Relaxed structures from a DFT study of Si on Al's site at the perfect basal screw dislocation in AlN (P63mc)

They can include metastable forms and reference structures, such as a clean host or a free molecule. Learned potentials proposed many of the starting structures, and made any amorphous part.

The defect in the dipole's cell (Al287N288Si, charge +1), relaxed in r2SCAN:
576
Lattice="16.2484 -14.9327 1.5532 16.1962 14.9327 -1.5536 0 0 12.4276" pbc="T T T"
N 22.733 7.155 -0.649
Al 10.135 7.763 -0.599
Al 20.934 7.769 -0.481
N 20.943 9.663 -0.459
Al 11.939 10.24 -0.451
N 20.935 4.699 -0.375
Al 11.945 5.283 -0.387
N 11.931 7.18 -0.439
N 17.333 7.178 -0.37
Al 15.536 7.767 -0.362
N 15.54 9.661 -0.362
Al 17.332 10.255 -0.358
N 15.543 4.688 -0.282
Al 17.331 5.284 -0.296
N 17.328 12.15 -0.288
Al 15.536 12.738 -0.263
N 11.929 2.193 -0.164
Al 20.882 2.811 -0.22
N 17.323 2.196 -0.124
Al 15.53 2.791 -0.134
N 15.559 -0.296 0.118
Al 17.341 0.298 0.091
N 20.945 -0.299 0.18
Al 11.958 0.292 0.159
N 3.773 2.204 0.184
Al 29.052 2.793 0.195
N 17.35 -2.783 0.289
Al 15.555 -2.195 0.266
Al 22.707 0.289 0.294
N 11.961 -2.798 0.36
Al 20.949 -2.206 0.38
N 10.2 -0.305 0.352
N 25.28 2.234 0.421
Al 10.176 -2.189 0.504
Al 7.442 2.794 0.519
N 10.159 -5.275 0.631
Al 22.755 -4.677 0.622
N 22.743 -2.772 0.592
N 7.44 4.691 0.581
Al 25.463 5.264 0.614
N 26.388 -5.268 0.929
Al 6.536 -4.665 0.93
N 9.216 7.177 0.939
Al 23.643 7.776 0.872
N 6.524 -2.77 0.961
Si 23.641 2.807 0.972
N 23.654 4.585 0.966
Al 9.226 5.275 0.952
Al 26.404 -2.199 1.051
N 20.027 7.184 1.088
Al 12.841 7.764 1.122
N 12.845 9.657 1.109
Al 20.03 10.254 1.112
N 28.186 -2.796 1.198
Al 4.733 -2.194 1.172
N 26.415 -0.297 1.188
N 9.179 2.191 1.235
N 12.851 4.689 1.194
Al 20.018 5.298 1.176
N 14.637 7.176 1.192
Al 18.229 7.773 1.175
N 18.236 9.665 1.186
Al 14.638 10.248 1.192
Al 6.481 0.33 1.304
N 18.236 4.693 1.265
Al 14.641 5.28 1.256
N 14.637 12.145 1.274
Al 18.23 12.741 1.274
N 4.72 -0.298 1.374
N 31.779 -0.296 1.437
Al 28.181 0.288 1.396
N 14.63 2.196 1.437
N 19.998 2.196 1.364
Al 12.84 2.794 1.376
Al 18.21 2.797 1.408
Al 1.121 0.302 1.461
N 14.64 -12.738 1.676
Al 18.24 -12.133 1.701
N 12.873 -0.301 1.728
N 18.25 -0.296 1.672
Al 14.651 0.295 1.653
Al 20.024 0.305 1.682
N 28.119 2.192 1.727
N 18.254 -10.235 1.843
N 14.657 -2.788 1.836
Al 18.249 -2.197 1.834
Al 4.682 2.811 1.78
N 12.865 -10.247 1.928
Al 14.662 -9.652 1.859
Al 20.046 -9.638 1.929
N 14.652 -7.757 1.919
Al 18.251 -7.161 1.932
N 18.255 -5.265 1.921
Al 14.656 -4.683 1.918
N 20.044 -2.778 1.937
Al 12.865 -2.197 1.885
Al 9.223 0.279 1.898
N 6.436 2.182 1.939
N 20.046 -7.744 2.017
Al 12.86 -7.167 1.993
N 12.862 -5.277 2.003
Al 20.05 -4.68 1.995
N 23.732 -0.309 1.952
Al 26.356 2.81 1.953
N 9.237 -2.775 2.104
N 26.368 4.689 2.133
Al 6.505 5.274 2.124
N 9.229 -7.78 2.179
Al 23.67 -7.168 2.234
N 23.678 -5.261 2.2
Al 9.248 -4.671 2.197
Al 23.683 -2.211 2.158
N 22.737 7.151 2.441
N 7.454 -5.265 2.459
Al 25.475 -4.684 2.469
Al 7.456 -2.181 2.502
Al 22.721 5.262 2.549
Al 10.135 7.762 2.508
N 25.466 -2.778 2.559
N 22.744 2.239 2.579
N 10.158 4.687 2.553
Al 20.937 7.767 2.623
N 20.944 9.662 2.647
N 3.825 -2.784 2.725
N 7.502 -0.289 2.711
N 20.934 4.702 2.727
Al 11.945 5.283 2.72
N 11.932 7.179 2.668
N 17.333 7.179 2.737
Al 15.536 7.767 2.745
N 15.54 9.661 2.745
Al 11.94 10.238 2.657
Al 17.332 10.255 2.749
Al 29.095 -2.201 2.78
Al 25.457 0.261 2.768
Al 10.153 2.8 2.777
Al 20.919 2.815 2.847
N 15.543 4.688 2.825
Al 17.331 5.286 2.812
N 17.329 12.15 2.819
Al 15.536 12.738 2.844
N 29.094 -0.301 2.932
N 11.929 2.193 2.943
N 2.026 -0.294 2.989
Al 3.808 0.314 2.976
Al 30.876 0.294 3.009
N 17.321 2.197 2.983
Al 15.529 2.791 2.974
N 17.339 -12.733 3.23
Al 15.552 -12.141 3.245
N 15.559 -0.296 3.225
Al 17.341 0.299 3.199
N 20.965 -0.285 3.28
Al 11.958 0.292 3.266
N 3.773 2.204 3.291
Al 29.057 2.791 3.297
N 15.56 -10.244 3.395
Al 17.353 -9.646 3.404
N 17.35 -2.782 3.396
Al 15.555 -2.194 3.373
Al 22.734 0.292 3.368
N 20.955 -10.224 3.482
Al 11.969 -9.648 3.509
N 17.35 -7.751 3.477
Al 15.555 -7.165 3.473
N 15.557 -5.271 3.473
Al 17.351 -4.679 3.466
N 11.961 -2.798 3.467
Al 20.958 -2.201 3.487
N 10.2 -0.305 3.459
N 25.411 2.173 3.479
N 11.949 -7.756 3.554
Al 20.957 -7.165 3.587
N 20.963 -5.265 3.564
Al 11.958 -4.689 3.563
Al 10.176 -2.189 3.612
Al 7.442 2.794 3.626
Al 10.155 -7.169 3.715
N 10.159 -5.274 3.733
Al 22.757 -4.679 3.73
N 22.747 -2.775 3.699
N 7.44 4.69 3.688
Al 25.453 5.286 3.734
N 22.753 -7.757 3.762
N 26.389 -5.27 4.038
Al 6.536 -4.665 4.038
N 9.216 7.175 4.046
Al 23.645 7.766 3.978
N 6.524 -2.77 4.067
Al 23.695 2.801 4.108
N 23.665 4.686 4.075
Al 9.226 5.274 4.059
Al 26.408 -2.206 4.16
N 20.03 7.182 4.193
Al 12.841 7.763 4.229
N 12.845 9.656 4.217
Al 20.03 10.255 4.219
N 28.192 -2.801 4.306
Al 4.733 -2.194 4.279
N 26.43 -0.32 4.307
N 9.179 2.191 4.342
N 12.851 4.688 4.301
Al 20.022 5.293 4.285
N 14.637 7.176 4.299
Al 18.231 7.771 4.282
N 18.236 9.665 4.293
Al 14.638 10.247 4.3
Al 6.481 0.33 4.412
N 20.023 2.203 4.448
N 18.237 4.694 4.371
Al 14.642 5.28 4.363
N 14.638 12.143 4.381
Al 18.229 12.74 4.381
N 4.72 -0.298 4.481
N 31.78 -0.296 4.544
Al 28.187 0.283 4.507
N 14.629 2.195 4.544
Al 12.84 2.794 4.483
Al 18.225 2.797 4.506
Al 1.121 0.301 4.569
N 14.645 -12.738 4.78
Al 18.24 -12.133 4.807
N 12.874 -0.301 4.835
N 18.258 -0.293 4.775
Al 14.651 0.295 4.76
Al 20.037 0.31 4.785
N 28.15 2.186 4.84
N 18.254 -10.235 4.95
N 14.658 -2.788 4.943
Al 18.253 -2.195 4.939
Al 4.681 2.81 4.887
N 12.868 -10.248 5.033
Al 14.663 -9.652 4.965
Al 20.046 -9.639 5.036
N 14.653 -7.757 5.026
Al 18.252 -7.162 5.039
N 18.256 -5.265 5.028
Al 14.656 -4.683 5.025
N 20.046 -2.78 5.037
Al 12.865 -2.197 4.992
N 23.732 -0.302 5.047
Al 9.223 0.279 5.005
N 6.436 2.181 5.046
Al 26.383 2.794 5.029
N 20.047 -7.745 5.123
Al 12.861 -7.166 5.1
N 12.862 -5.276 5.11
Al 20.051 -4.681 5.1
N 9.237 -2.778 5.21
N 26.376 4.68 5.235
Al 6.505 5.273 5.231
N 9.241 -7.757 5.287
Al 23.67 -7.17 5.341
N 23.678 -5.265 5.307
Al 9.248 -4.676 5.303
Al 23.683 -2.205 5.264
N 7.453 -5.268 5.564
Al 25.474 -4.686 5.576
Al 7.456 -2.183 5.61
Al 22.728 5.276 5.642
N 22.73 7.17 5.556
Al 10.135 7.761 5.615
N 25.463 -2.783 5.667
N 10.158 4.687 5.66
Al 20.935 7.771 5.732
N 3.825 -2.783 5.832
N 7.502 -0.29 5.818
N 22.669 2.171 5.775
N 20.936 4.703 5.835
Al 11.945 5.282 5.828
N 11.932 7.179 5.775
N 17.333 7.178 5.843
N 20.941 9.665 5.755
Al 11.939 10.237 5.763
Al 29.096 -2.204 5.888
Al 25.455 0.262 5.866
Al 10.153 2.8 5.884
N 15.544 4.688 5.931
Al 17.332 5.284 5.918
Al 15.537 7.766 5.852
N 15.54 9.661 5.852
Al 17.333 10.254 5.856
N 17.328 12.15 5.926
N 29.098 -0.306 6.044
Al 20.91 2.809 5.97
Al 15.536 12.737 5.952
N 2.026 -0.294 6.096
Al 3.807 0.313 6.083
Al 30.877 0.293 6.118
N 11.929 2.193 6.051
N 17.328 2.197 6.084
Al 15.534 2.791 6.078
N 17.34 -12.733 6.336
N 15.561 -0.296 6.33
Al 17.345 0.299 6.303
Al 15.552 -12.142 6.352
N 20.949 -0.302 6.387
Al 11.958 0.291 6.373
N 3.772 2.204 6.398
Al 29.064 2.79 6.406
N 15.56 -10.245 6.502
Al 17.353 -9.647 6.511
N 17.351 -2.782 6.5
Al 15.557 -2.194 6.479
Al 22.708 0.312 6.453
N 20.955 -10.224 6.589
Al 11.97 -9.65 6.615
N 17.35 -7.751 6.584
Al 15.556 -7.165 6.58
N 15.558 -5.271 6.579
Al 17.352 -4.68 6.572
N 11.962 -2.797 6.574
Al 20.954 -2.205 6.592
N 10.2 -0.306 6.566
N 25.4 2.177 6.561
N 11.952 -7.756 6.662
Al 20.957 -7.166 6.694
N 20.963 -5.265 6.67
Al 11.959 -4.687 6.671
Al 10.176 -2.191 6.719
Al 7.442 2.794 6.733
Al 10.159 -7.163 6.824
N 10.161 -5.269 6.843
Al 22.757 -4.679 6.836
N 22.746 -2.775 6.804
N 7.44 4.69 6.796
Al 25.449 5.276 6.83
N 22.752 -7.758 6.869
N 26.389 -5.272 7.145
Al 6.536 -4.669 7.144
Al 23.644 7.77 7.086
N 6.524 -2.772 7.174
Al 23.667 2.788 7.21
N 23.661 4.679 7.181
Al 9.226 5.275 7.167
N 9.216 7.176 7.154
Al 26.405 -2.205 7.264
N 20.028 7.183 7.302
Al 12.841 7.763 7.336
N 12.844 9.656 7.324
Al 20.029 10.256 7.326
N 28.189 -2.802 7.413
Al 4.734 -2.196 7.386
N 26.426 -0.317 7.413
N 9.179 2.19 7.449
N 12.851 4.688 7.408
Al 20.023 5.292 7.389
N 14.637 7.175 7.406
Al 18.231 7.771 7.389
N 18.235 9.665 7.401
Al 14.638 10.247 7.407
Al 6.481 0.329 7.519
N 18.236 4.694 7.479
Al 14.643 5.279 7.47
N 14.636 12.143 7.489
Al 18.23 12.741 7.488
N 4.72 -0.299 7.588
Al 28.185 0.283 7.613
N 14.633 2.196 7.65
N 20.005 2.198 7.569
Al 12.842 2.793 7.589
Al 18.22 2.796 7.616
N 31.779 -0.297 7.654
Al 1.12 0.301 7.677
N 14.651 -12.74 7.891
Al 18.239 -12.134 7.915
N 12.875 -0.301 7.942
N 18.251 -0.297 7.882
Al 14.653 0.295 7.866
Al 20.029 0.305 7.89
N 28.143 2.186 7.946
N 14.659 -2.788 8.049
Al 18.251 -2.197 8.046
Al 4.681 2.81 7.994
N 12.871 -10.249 8.141
N 18.253 -10.235 8.058
Al 14.664 -9.653 8.073
Al 20.046 -9.639 8.143
N 14.655 -7.758 8.133
Al 18.251 -7.163 8.146
N 18.254 -5.267 8.134
Al 14.657 -4.683 8.132
N 20.043 -2.785 8.145
Al 12.866 -2.196 8.098
Al 9.223 0.278 8.112
Al 26.375 2.795 8.118
N 20.047 -7.744 8.231
Al 12.862 -7.167 8.207
N 12.863 -5.276 8.218
Al 20.05 -4.684 8.206
N 23.728 -0.301 8.157
N 6.436 2.181 8.153
N 9.238 -2.776 8.318
N 26.373 4.678 8.339
Al 6.505 5.274 8.338
N 9.24 -7.762 8.392
Al 23.67 -7.17 8.448
N 23.677 -5.264 8.414
Al 9.248 -4.673 8.411
Al 23.68 -2.201 8.367
N 7.454 -5.265 8.673
Al 25.473 -4.685 8.682
Al 7.455 -2.184 8.716
Al 22.725 5.276 8.74
N 22.73 7.169 8.665
Al 10.134 7.763 8.723
N 25.461 -2.781 8.772
N 10.158 4.687 8.767
Al 20.934 7.771 8.838
N 3.825 -2.783 8.939
N 7.502 -0.29 8.925
N 22.655 2.164 8.923
N 20.935 4.7 8.944
Al 11.945 5.283 8.934
N 11.931 7.18 8.882
N 20.941 9.665 8.862
Al 11.939 10.238 8.87
Al 29.093 -2.203 8.995
Al 25.447 0.257 8.964
Al 10.154 2.8 8.991
N 15.544 4.687 9.039
Al 17.332 5.284 9.025
N 17.333 7.178 8.952
Al 15.537 7.766 8.959
N 15.54 9.661 8.959
Al 17.332 10.254 8.963
N 17.328 12.15 9.033
Al 20.902 2.806 9.083
Al 15.536 12.738 9.058
N 2.026 -0.294 9.204
N 29.091 -0.305 9.154
Al 3.808 0.313 9.19
Al 30.873 0.292 9.226
N 11.93 2.193 9.157
N 17.327 2.196 9.196
Al 15.533 2.79 9.187
N 17.339 -12.733 9.446
N 15.56 -0.296 9.438
Al 17.343 0.297 9.41
Al 15.552 -12.143 9.463
N 20.941 -0.307 9.494
Al 11.959 0.291 9.48
N 3.772 2.203 9.505
Al 29.052 2.787 9.516
N 15.56 -10.245 9.611
Al 17.353 -9.647 9.619
N 17.35 -2.783 9.608
Al 15.556 -2.195 9.586
Al 22.698 0.307 9.555
N 20.955 -10.224 9.696
Al 11.969 -9.652 9.72
N 17.35 -7.752 9.692
Al 15.555 -7.166 9.687
N 15.557 -5.271 9.687
Al 17.351 -4.68 9.679
N 11.962 -2.797 9.681
Al 20.95 -2.208 9.698
N 10.2 -0.306 9.673
N 25.398 2.18 9.673
N 11.951 -7.759 9.769
Al 20.957 -7.165 9.801
N 20.963 -5.264 9.778
Al 11.959 -4.688 9.778
Al 10.176 -2.19 9.826
Al 7.442 2.794 9.84
Al 10.158 -7.166 9.928
Al 22.756 -4.677 9.942
N 22.745 -2.772 9.91
N 7.44 4.69 9.902
Al 25.45 5.278 9.931
N 22.752 -7.757 9.976
N 10.161 -5.271 9.95
Al 23.644 7.766 10.193
N 26.387 -5.268 10.253
Al 6.536 -4.668 10.252
N 6.524 -2.772 10.282
Al 23.68 2.801 10.297
N 23.661 4.681 10.288
Al 9.226 5.275 10.273
N 9.215 7.176 10.26
Al 26.401 -2.208 10.367
N 20.029 7.183 10.41
Al 12.841 7.764 10.443
N 12.844 9.658 10.431
Al 20.029 10.255 10.433
N 28.186 -2.8 10.52
Al 4.734 -2.195 10.493
N 26.411 -0.316 10.52
N 12.851 4.689 10.515
Al 20.021 5.293 10.494
N 14.636 7.176 10.513
Al 18.231 7.772 10.496
N 18.236 9.665 10.508
Al 14.638 10.248 10.513
Al 6.481 0.33 10.625
N 9.179 2.191 10.556
N 18.238 4.691 10.587
Al 14.642 5.28 10.577
N 14.636 12.144 10.595
Al 18.23 12.741 10.595
N 4.721 -0.299 10.695
Al 28.174 0.279 10.722
N 20.015 2.193 10.69
Al 12.841 2.794 10.696
Al 18.22 2.793 10.727
N 31.779 -0.297 10.76
Al 1.12 0.301 10.783
N 14.63 2.195 10.757
N 14.642 -12.739 11
Al 18.24 -12.133 11.022
N 12.874 -0.301 11.049
N 18.25 -0.296 10.992
Al 14.652 0.295 10.974
Al 20.029 0.298 11
N 28.119 2.184 11.064
Al 4.682 2.811 11.101
N 12.865 -10.252 11.25
N 18.254 -10.235 11.165
Al 14.662 -9.654 11.18
N 14.652 -7.759 11.241
N 18.254 -5.266 11.242
Al 14.656 -4.683 11.239
N 14.658 -2.788 11.157
Al 12.865 -2.197 11.205
Al 18.249 -2.197 11.154
Al 9.223 0.279 11.219
Al 26.356 2.8 11.228
Al 20.046 -9.638 11.25
N 20.047 -7.744 11.338
Al 12.86 -7.168 11.314
Al 18.251 -7.162 11.253
N 12.862 -5.277 11.325
Al 20.049 -4.683 11.314
N 20.043 -2.783 11.254
N 23.703 -0.285 11.281
N 6.436 2.181 11.26
N 9.237 -2.778 11.425
N 26.367 4.672 11.447
Al 6.505 5.275 11.445
N 9.24 -7.764 11.499
N 23.677 -5.261 11.521
Al 9.248 -4.675 11.518
Al 23.669 -2.199 11.475
Al 23.67 -7.168 11.555
N 7.453 -5.269 11.782
Al 25.471 -4.681 11.79
Al 7.456 -2.182 11.823
Al 22.717 5.269 11.836
N 25.455 -2.77 11.881
N 10.158 4.687 11.873
N 3.825 -2.783 12.047
N 7.502 -0.29 12.032
Al 29.094 -2.202 12.101
Al 25.42 0.214 12.072
N 22.676 2.207 12.111
Al 10.153 2.801 12.098
N 2.026 -0.294 12.31
N 29.092 -0.304 12.257
Al 3.808 0.313 12.297
Al 30.873 0.293 12.33
N 17.338 -12.733 12.552
Al 15.55 -12.142 12.568
N 15.559 -10.245 12.718
Al 17.353 -9.647 12.726
N 20.956 -10.224 12.803
Al 11.969 -9.652 12.828
N 17.349 -7.751 12.799
Al 15.555 -7.166 12.794
N 15.557 -5.271 12.794
Al 17.351 -4.68 12.786
N 11.947 -7.76 12.876
Al 20.957 -7.164 12.908
N 20.962 -5.263 12.886
Al 11.958 -4.688 12.885
Al 10.155 -7.168 13.036
N 22.752 -7.756 13.083
